Calculated properties

* acetylacetone (enol) adsorbed on α-cristobalite SiO2(101) with 4.9 Cl per nm², intact molecule, surface coverage 0.61 nm^-2: r²SCAN+rVV10 closest nonbonded contact between adsorbate H and surface O 2.47 Å, largest-magnitude change in O-H bond length on adsorption (signed) -0.017 Å